Crystal & Space group & Method & Remark & Result \\
\hline
Sn$_{3}$MgCa$_{4}$ & I4/mcm, #140 & r2SCAN+rVV10, for the best-conducting or the mean polarisation & above a zero of ε1 at 1.16 eV that is too damped to count & energy of the lowest plasmon for the best-conducting or the mean polarisation 12.18 eV \\
AgMg2InS4 & Cm & MPB, on r2SCAN with the gap of HSE06 & - & least pitch of two waveguides at 1310 nm 1731 nm \\
Nb$_{5}$TiC$_{4}$ & C2/m, #12 & r2SCAN & - & resistivity at 300 K of a square wire 8 nm wide in r2SCAN, with any correction for spin-orbit coupling 42.9 μΩ cm; Drude lifetime of the electrons at 300 K in r2SCAN, with any correction for spin-orbit coupling 12.9 fs; phonon-limited resistivity at 77 K by Ziman's formula in r2SCAN, with any correction for spin-orbit coupling 4.36 μΩ cm; plasma energy in r2SCAN, with any correction for spin-orbit coupling 3.08 eV; rise of the phonon-limited resistivity with temperature at 300 K in r2SCAN, with any correction for spin-orbit coupling 0.427 % per K; ratio of the highest to the lowest resistivity by direction 2.71 \\
Mn2TiO4 & P4322 & r2SCAN+U & - & shear modulus 55 GPa; Young's modulus 147 GPa \\